First-principles data

With PET-MAD-S 1.6 (machine-learned potential), we obtain for Cu8GaAl2(100) (space group P-1) (slab thickness = 3.5 Å) a γ_surf of 1.77 J m-2.
With HISS, we obtain for an atomically thin sheet of Ti2PS2 (space group R-3m) (3 monolayers) a calculated E_gap of 0.00 eV.
With B3PW91, we obtain for ordered Sn0.25Ge0.125Si0.625 (space group P3m1) a calculated maximum bandgap in the neighbourhood of the Fermi energy of 0.674 eV and a calculated highest occupied to lowest unoccupied eigenvalue gap of 0.674 eV.
Calculations on a neutral Ge vacancy (V_Ge) (next to 2 Si and 2 Sn) in Sn5Ge4Si3 (space group Pm) (24-atom supercell, referenced to the pure elements) with HSE (remark: doubtful: it includes the strain energy of another functional's geometry) yield an energy of formation of 1.76 eV.
Calculations on an atomically thin sheet of InGa5Te3Se3 (space group Cm) (2 monolayers) with HSE06+D3 (remark: doubtful) yield an E_vac − E_CBM of 3.37 eV.
With r²SCAN, we obtain for Ca2NiC2 (space group P-3m1) a formation energy per atom of -0.23 eV/atom.
Calculations on the (10-10) surface of CdCo2F6 (space group P-31m) (13.4 Å film) with r2SCAN+rVV10 (remark: doubtful: the run may have ended in a false, metastable or unconverged electronic or spin state) yield an ionisation energy of 5.43 eV.
With r2SCAN+D3(BJ), we obtain for a neutral As vacancy (V_As) in Y4AsSe3 (space group Pm-3m) (32-atom supercell, referenced to the pure elements) an energy of formation of 4.36 eV.
Calculations on a B-on-N substitution (B_N) in BaCo2N2 (space group I4/mcm) (1 out of 12) with r²SCAN yield a density of states within about 0.4 eV of the Fermi energy of 0.368 states/eV per atom.
Calculations on Mo4GaGeC2(11-20) (space group P-6m2) (slab thickness = 4.6 Å) with HSE yield a density of states within about 0.2 eV of the Fermi energy of 0.410 states/eV per atom.
With r²SCAN, we obtain for a neutral Al vacancy (V_Al) (site 3 of 3) in InAl5As6 (space group P1) (36 atoms per supercell) an average outward breathing displacement of the defect's nearest neighbours of -0.173 angstrom and a maximum change in position of a host atom of 0.320 angstrom.
Calculations on HfCo6Si6 (space group P6/mmm) with HSE yield a density of states within about 0.4 eV of the Fermi energy of 0.319 states/eV per atom.
With r2SCAN+SOC, we obtain for Ta2MnFe(110) (space group Fm-3m) (slab thickness = 4.3 Å) a calculated E_gap of 0.00 eV.
With mBEEF, we obtain for a neutral Ta vacancy (V_Ta) (11-fold site) in Ta5Ni4P4 (space group P-1) (26 atoms per supercell) a density of states within about 0.4 eV of the Fermi energy of 0.480 states/eV per atom.
Calculations on a neutral F vacancy (V_F) in GaF3 (space group R-3c) (32 atoms per supercell) with r2SCAN-L yield a total spin magnetic moment of the cell of 1 Bohr magnetons and a largest atomic spin magnetic moment of 0.171 Bohr magnetons.
With GGA-PBEsol, we obtain for Zr2TiNb2N5(110) (space group I4mm) (slab thickness = 6.6 Å) (remark: doubtful: the cell's symmetry or starting geometry may have kept it from a lower structure) a γ_surf of 1.50 J m-2.